BaSrCd2Bi2H2 (P4mm), 1 + 1 superlattice / PBEsol / formation energy per atom: -0.50 eV/atom
MgHfZr (P2/m), 1 + 1 superlattice / MS-B86bl / near-Fermi-level density of states (DOS, window half-width ≈ 0.4 eV): 0.708 states/eV per atom
TiGaRuIr (P3m1), 3 + 3 superlattice / PBEsol / formation energy per atom: -0.70 eV/atom
orthorhombic TaTiSi2 (Pmc2_1, No. 26), 2 + 2 superlattice / RPA@r2SCAN / formation energy per atom: -0.55 eV/atom
orthorhombic CoCuF4 (Cmmm, No. 65), 1 + 1 superlattice / r2SCAN / near-Fermi-level density of states (DOS, window half-width ≈ 0.4 eV): 0.295 states/eV per atom / spin polarisation near the Fermi level: -99.95 % / largest local spin magnetic moment μ_spin: 2.824 μB
tetragonal SrYO2Br (I4mm, No. 107) / r2SCAN / mean atomic volume: 21.2 Å3/atom
MgCu2SnSe2S2 (P222), 2 + 2 superlattice / PBEsol / mean atomic volume: 21.9 Å3/atom
Hf2Nb2C2SeS (P3m1), 2 + 2 superlattice / r2SCAN / formation energy per atom: -1.18 eV/atom